First-principles data

gaseous CuH(P(CH3)3) by ωB97X-D3(BJ) -> dipole moment 7.26 D